| Formula | Symmetry | System | Theory | Remark | Mean radial shift ⟨Δr⟩ of the defect's first neighbours (negative if inward) [Å] | Largest atomic shift in the host crystal [Å] |
|---|---|---|---|---|---|---|
| BaNiSe₂O₈ | #148 | neutral O vacancy (4-fold site), 36 atoms per supercell | HSE06 hybrid DFT | - | -0.242 | 0.252 |
| Cd₂Zn₄STe₅ | #1 | neutral S on the Te site (site 4 of 5), 24 atoms per supercell | GGA-PBEsol | - | -0.198 | 0.229 |
| La₃LuO₆ | #148 | neutral O vacancy (site 2 of 2), 40 atoms per supercell | HSE06 hybrid DFT | - | 0.061 | 0.077 |
| ordered Rb₀.₅K₀.₅IO₃ | #6 | neutral O vacancy (3-fold site), 30 atoms per supercell | HSE06 hybrid DFT | - | -0.272 | 0.538 |
| LaIr₂GeP | #129 | neutral P vacancy, 30 atoms per supercell | r2SCAN meta-GGA | - | 0.138 | 0.360 |
| NaPd₃Si₂ | #44 | neutral Si vacancy (site 1 of 2), 36 atoms per supercell | r2SCAN meta-GGA | - | 0.001 | 0.203 |
| TaFe | #221 | neutral Fe on the Ta site, 32 atoms per supercell | r2SCAN meta-GGA | - | -0.024 | 0.048 |
| ordered Cd₀.₇₅Zn₀.₂₅S | #156 | neutral Cd vacancy (site 1 of 6), 48 atoms per supercell | r2SCAN meta-GGA | - | -0.163 | 0.185 |
| NbW₄S₈Se₂ | #8 | neutral W vacancy (next to 4 S and 2 Se), 30 atoms per supercell | r²SCAN+rVV10 | - | 0.059 | 0.362 |
| YSc₇N₈ | #225 | neutral Sc vacancy (site 2 of 2), 32 atoms per supercell | r2SCAN meta-GGA | - | 0.102 | 0.108 |
| Li₂TlAlSe₄ | #82 | neutral Al vacancy, 40 atoms per supercell | r2SCAN meta-GGA | - | -0.508 | 2.522 |
| CuInCl₄ | #82 | neutral Cu vacancy, 30 atoms per supercell | r2SCAN meta-GGA | - | 0.040 | 0.165 |
| BaCa₂Au₂ | #36 | neutral Au vacancy (7-fold site), 30 atoms per supercell | r2SCAN meta-GGA | - | 0.017 | 0.166 |
| Mg₃Y₃Au₂Al | #189 | neutral Al on the Au site, 27 atoms per supercell | r2SCAN meta-GGA | - | 0.037 | 0.070 |
| RbFeS₂O₈ | #147 | neutral S vacancy, 36 atoms per supercell | HSE06 hybrid DFT | not the ground state | -0.240 | 1.411 |
| Tl₂PdCuF₆ | #139 | neutral F vacancy, 30 atoms per supercell | GGA-PBEsol | - | -0.085 | 0.166 |
| Rh₇In₃ | #2 | neutral Rh vacancy (site 4 of 4), 30 atoms per supercell | r2SCAN meta-GGA | - | -0.004 | 0.181 |
| TiTa₂VC₃ | #160 | neutral vanadium on the Ta site (site 2 of 2), 28 atoms per supercell | r2SCAN meta-GGA | - | -0.042 | 0.049 |
| Zn₆S₄SeTe | #8 | neutral S vacancy (site 2 of 4), 36 atoms per supercell | r2SCAN meta-GGA | - | -0.082 | 0.686 |
| Ti2VO6 | P42/mnm | neutral O vacancy (site 2 of 2), 36-atom cell | GGA-PBEsol | - | 0.320 | 0.370 |
| ordered PuSe₀.₂₅S₀.₇₅ | #221 | neutral S vacancy, 32 atoms per supercell | GGA-PBEsol | - | 0.038 | 0.042 |
| MgAu8Ga2 | P-1 | neutral Ga-on-Au antisite (site 4 of 4), 33-atom cell | r2SCAN meta-GGA | - | -0.005 | 0.573 |
| Ga₅AlAs₂Sb₄ | #8 | neutral Sb on the As site (next to 2 Al and 2 Ga), 36 atoms per supercell | r2SCAN meta-GGA | - | 0.136 | 0.148 |
| CaCu₂Zn₃ | #191 | neutral Cu vacancy, 36 atoms per supercell | r2SCAN meta-GGA | - | -0.023 | 0.100 |
| Ti₂W₂N₃ | #139 | neutral W vacancy, 35 atoms per supercell | r2SCAN meta-GGA | - | -0.020 | 0.138 |
| Rb3MnH5 | I4/mcm | neutral H vacancy (1-fold site), 36-atom cell | HSE06 hybrid DFT | not the ground state; doubtful: the run may have ended in a false, metastable or unconverged electronic or spin state | 0.172 | 0.298 |
| YPd₄Zn₈ | #12 | neutral Zn vacancy (12-fold site), 26 atoms per supercell | r2SCAN meta-GGA | - | -0.027 | 0.057 |
| NbPd₆Sn | #123 | neutral Pd vacancy (next to 2 Nb, 8 Pd and 2 Sn), 32 atoms per supercell | r2SCAN meta-GGA | - | -0.041 | 0.091 |
| PbSn₂S₃ | #2 | neutral Sn vacancy (site 1 of 2), 36 atoms per supercell | r2SCAN meta-GGA | - | 0.155 | 0.294 |
| IrCo3Ni4 | C2/m | neutral Co-on-Ir antisite, 32-atom cell | GGA-PBEsol | - | -0.033 | 0.038 |
| Ge₇SSe₂Te₄ | #8 | neutral Ge on the Se site (3-fold site), 42 atoms per supercell | r2SCAN meta-GGA | - | -0.181 | 0.511 |
| Pd₉AgSn₂ | #123 | neutral Sn vacancy, 24 atoms per supercell | r2SCAN meta-GGA | - | -0.028 | 0.072 |